Computed values

r2SCAN+rVV10 gives ClF3 adsorbed on Si(100)-(2×1), with one H on each dimer atom (coverage 0.85 per nm², reacted: split into Cl (on Si) and 3 × F (on Si), 3 Cl-F bonds opened) (remark: not checked against measurements; other products may be lower) an adsorption energy of the reacted state relative to the gas-phase molecule (negative if exothermic) of -11.08 eV.

r2SCAN+rVV10 predicts that Ga(NEt2)3 adsorbed on α-cristobalite SiO2(101) with 4.9 single silanols per nm² (coverage 0.61 per nm², reacted: GaC12H31N3 (with H from the surface, on O)) (remark: this method missed its lab check; counts from the monomer, though the vapour can be largely dimers; other products may be lower) has an adsorption energy of the reacted state relative to the gas-phase molecule (negative if exothermic) of -2.74 eV.